First-principles data

formula	symmetry	case	method	mean density of states in a window of roughly ±0.4 eV centred on EF [states/eV per atom]
PtNi₂Al₃	P4/mmm	-	PBEsol	0.403
La4SbTe7	P-4m2	neutral Te vacancy (site 5 of 5), 24-atom cell	r2SCAN	0.296
IrNiCu₂Al₄	Cmm2	Ir-site Pt (Pt_Ir), 1 out of 4	LDA	0.277
φ-AgIn₂	I4/mcm	-	HSE03	0.349
PdAgF₄	C2/c	-	r2SCAN	0.501
Ir₂Ni₃Cu₃Al₈	P4mm	neutral Cu-site vacancy (V_Cu) (next to 8 Al, 5 Cu and 1 Ni), 32-atom supercell	r2SCAN+SOC	0.348
ScPdZn4	F-43m	neutral H interstitial, 24-atom cell	HSE12s	0.427
CaLa₁₃Zr₂	Amm2	near configuration	HSE06	1.213
MgPbSnS₃	P3m1	-	PBEsol	0.048
HfSnS₂Se₂	C2	neutral Sn interstitial (Snᵢ), 24-atom supercell	PBEsol	0.208
ZrPd₆Bi	P4/mmm	-	PBEsol	0.421
Cu4Zn3	R-3	-	HSE06	0.215